Calculated properties

r2SCAN+rVV10 gives monoclinic CsPbVS$_{4}$ (cesium lead vanadium sulfide) [P2$_{1}$/m] a computed energy band gap of 1.81 eV. r2SCAN gives orthorhombic intermetallic ScMgZn$_{10}$ [Pmmm] a real part of the dielectric constant at a wavelength of 633 nm of -0.64 and an ε″(633 nm) of 27. r2SCAN predicts that Sr2Fe2Ge2N [C2/m] has a 2p orbital population per N atom (occupied states) of 4.4 and a band center ε_2p − E$_{F}$ of occupied N states of -3.91 eV. r2SCAN gives cubic intermetallic ScCu$_{4}$Al [F-43m] a free-carrier plasma frequency of 1.83 eV, a Fermi-surface rms average of v$_{F}$ of 3.93 ×10⁵ m/s and a λ × ρ$_{0}$ of 70.3 ×10⁻¹⁶ Ω m². r2SCAN gives CrFeB [Fmmm] a 3d orbital population per Cr atom (occupied states) of 5.1, a band center ε_3d − E$_{F}$ of occupied Cr states of -2.43 eV, a 3d orbital population per Fe atom (occupied states) of 6.7, a band center ε_3d − E$_{F}$ of occupied Fe states of -2.84 eV, a 2p orbital population per B atom (occupied states) of 2.7 and a band center ε_2p − E$_{F}$ of occupied B states of -4.70 eV. r2SCAN gives tetragonal intermetallic Mg$_{2}$PtIn [P4/mmm] a reflectance at 450 nm of 65 %, a reflectance at 550 nm of 75 %, a reflectance at 633 nm of 80 % and a reflectance at 650 nm of 80 %. r2SCAN+U+rVV10 gives trigonal LiTl$_{3}$Mn$_{2}$Br$_{9}$ (lithium thallium manganese bromide) [P-3m1] a nearest-neighbour Mn–Br distance of 2.55 Å, a nearest-neighbour Li–Br distance of 2.63 Å and a nearest-neighbour Tl–Br distance of 3.55 Å. r2SCAN+rVV10 gives monoclinic CuBrCl [Cm] a mean atomic volume of 23.1 Å^3/atom. r2SCAN+rVV10 predicts that tetragonal LaTeCl [P4/nmm] has a first-order pressure coefficient of the electronic gap of -50.7 meV/GPa, a computed band gap volume deformation potential of 3.17 eV, a computed V(∂E$_{g}$^dir/∂V) of 3.17 eV and an incompressibility K of 62.5 GPa. r2SCAN+rVV10 shifted to the HSE06 gap gives tetragonal TcRb$_{2}$I$_{4}$Br$_{2}$ [I4/mmm] a refractive index for 589 nm light polarised normal to the c axis of 2.83 and a refractive index at 589 nm for light polarized along c of 2.42. r2SCAN gives tetragonal intermetallic ScTi$_{2}$V [P4/mmm] a formation enthalpy of 0.08 eV atom⁻¹. r2SCAN predicts that BaSrGa2Ge2 [P63/mmc] has a barium electric field gradient (V$_{zz}$) of 0.98 ×10²¹ V/m², an asymmetry parameter of the electric field gradient at Ba of 0.00, a magnitude of e²qQ/h at the Ba site of 5.59 MHz, a highest pure quadrupole resonance frequency of barium of 2.80 MHz, a strontium electric field gradient (V$_{zz}$) of 1.27 ×10²¹ V/m² and an asymmetry parameter of the electric field gradient at Sr of 0.00. r2SCAN predicts that tetragonal Sc$_{2}$HfAs$_{3}$ (scandium hafnium arsenide) [I4/mmm] has a 3d orbital population per Sc atom (occupied states) of 1.8, a band center ε_3d − E$_{F}$ of occupied Sc states of -3.06 eV, a 5d orbital population per Hf atom (occupied states) of 3.0, a 4s orbital population per As atom (occupied states) of 1.5, a band center ε_4s − E$_{F}$ of occupied As states of -11.59 eV and a 4p orbital population per As atom (occupied states) of 4.0. r2SCAN+rVV10 shifted to the HSE06 gap predicts that ε-GaTe has a computed absorption edge offset above E$_{g}$ of 0.89 eV, a photon energy at which the direct absorption coefficient reaches 10 μm⁻¹ of 2.91 eV, an α at 589 nm (direct transitions only) of 1.2 per μm and a maximum theoretical PV efficiency for a 0.5-micrometer-thick absorber (direct absorption only) of 14.2 %. r2SCAN predicts that orthorhombic Sr$_{2}$CuPuS$_{5}$ (strontium copper plutonium sulfide) [Cmc2$_{1}$] has a 3d orbital population per Cu atom (occupied states) of 9.5, a Cu 3d-band center vs. VBM (occupied states) of -2.51 eV, a 6d orbital population per Pu atom (occupied states) of 2.5, a 5f orbital population per Pu atom (occupied states) of 5.1, a Pu 5f-band center vs. VBM (occupied states) of -1.38 eV and a 3p orbital population per S atom (occupied states) of 4.9. r2SCAN gives MgGaRhO4 [Imma] a mean atomic volume of 10.4 Å^3/atom.